## reaction Mo((CH3)3CNH)((CH3)3CN)(NH2)* → Mo((CH3)3CN)2(NH2)* + H* on Mo/N-terminated β-Mo2N(001)
rev-vdW-DF2 results
remark: this method missed its lab check; the program warned about an electronic state; the barrier may be too low, as DFT didn't follow the whole path
activation energy from the adsorbed reactant: 0.79 eV

## SiBrCl2(ads) → SiBrCl(ads) + Cl(ads) on Si-terminated NbSi2(10-12)
rev-vdW-DF2 results
remark: this method missed its lab check
activation energy from the adsorbed reactant: 0.20 eV

## RuO(acac)(ads) → RuO(ads) + acac(ads) on Ru(10-15), acac: acetylacetonate
RPBE//rev-vdW-DF2 results
activation energy from the adsorbed reactant: 0.78 eV

## the reaction CH3C* → CH3* + C* on Rh(111)
optB88-vdW//rev-vdW-DF2 results
remark: the same calculation in rev-vdW-DF2 missed its lab check
activation energy from the adsorbed reactant: 1.72 eV

## dissociation of adsorbed Mo(PF3)2 into adsorbed Mo(PF3) and PF3 on the Si-terminated Mo3Si(110) surface
rev-vdW-DF2 results
remark: this method missed its lab check
activation energy from the adsorbed reactant: 1.13 eV

## H loss from CH2CHC* to give CHCHC* and H* on the Si-terminated (10-11) facet of hexagonal-phase MoSi2
optB88-vdW//rev-vdW-DF2 results
remark: the same calculation in rev-vdW-DF2 missed its lab check
activation energy from the adsorbed reactant: 0.68 eV

## the reaction CHNH* → CNH* + H* on Al-terminated Al3Ti(110)
r2SCAN+rVV10//rev-vdW-DF2 results
remark: the same calculation in rev-vdW-DF2 missed its lab check
activation energy from the adsorbed reactant: 1.05 eV

## breakdown of CCO already adsorbed on iridium (211) into CO* and adsorbed C
optB88-vdW//rev-vdW-DF2 results
remark: the same calculation in rev-vdW-DF2 missed its lab check
activation energy from the adsorbed reactant: 0.31 eV

## the reaction C2H5* → CH3CH* + H* on Mo(321)
RPBE//rev-vdW-DF2 results
activation energy from the adsorbed reactant: 1.06 eV

## C5H5* → cyclo[CCHCHCHCH]* + H* on Co/Si-terminated CoSi2(110)
r2SCAN+rVV10//rev-vdW-DF2 results
remark: the same calculation in rev-vdW-DF2 missed its lab check
activation energy from the adsorbed reactant: 1.17 eV

## reaction (Cp)* → CHCHCHCHCH* on Si-terminated NiSi2(111)
optB88-vdW//rev-vdW-DF2 results
remark: the same calculation in rev-vdW-DF2 missed its lab check
activation energy from the adsorbed reactant: 1.69 eV

## reaction Al(Me-amd)(CH3)* → Al(Me-amd)* + CH3* on Ni(111), Me-amd: N,N'-dimethylacetamidinate
optB88-vdW//rev-vdW-DF2 results
remark: the same calculation in rev-vdW-DF2 missed its lab check
activation energy from the adsorbed reactant: 0.42 eV